Task: estimate the transition-state theory on optB88-vdW//r²SCAN+rVV10 result for the reaction O-[C8H11O2Si]* + Hf(NMe2)4 → O-Hf(NMe2)3* + [C8H11O2Si]NMe2 (Hf(NMe2)4 = tetrakis(dimethylamido)hafnium) at a full inhibitor layer of trimethoxy(phenyl)silane (bound by SiPh(OMe)3 + H* → SiC8H11O2* + CH4O; 2.1 per nm²) on amorphous SiO2 with 4.1 OH per nm² (1.45 nm² cell, gas at 10 Pa) (remark: not checked against measurements; one patch of a glass that a learned potential made; the slab has a lower form; with estimated vibrations).
Answer: log10 of the rate constant of the reaction from the adsorbed state in s⁻¹ (250 °C) -7.1

Task: estimate the transition-state theory on optB88-vdW//r²SCAN+rVV10 result for the reaction RuO4 → RuO4* (in which the surface's Si-N bond parts) at a full inhibitor layer of hexafluoroacetylacetone (enol) (bound by Hhfac + NH2* → C5HO2F6* + NH3; 1.7 per nm²) on amorphous Si3N4 with 4.3 NH2 and 4.3 NH per nm² (1.16 nm² cell, gas at 10 Pa) (remark: not checked against measurements; a structure isn't fully relaxed; from a constrained structure, not a true saddle; its edge-sharing tetrahedra may be unusually reactive; one patch of a glass that a learned potential made; the slab has a lower form; with estimated vibrations).
Answer: log10 of the rate constant of the reaction from the adsorbed state in s⁻¹ (250 °C) -18.5